Computed values

Experiment gives WN (phase not stated) a work function of 5 eV. LDA predicts that a (11-20)-oriented δ-tungsten mononitride surface [P-6m2, hexagonal] (10.0 Å film) has a work function of 4.76 eV.